Simulation summary

Within r2SCAN, monoclinic Nb6Ru5Ir (Cm) is found to have an enthalpy of formation of -0.36 eV atom⁻¹. Sr2CuP2 (C2/m) was studied in r2SCAN, where its g(E_F) equals 0.026 per eV per atom.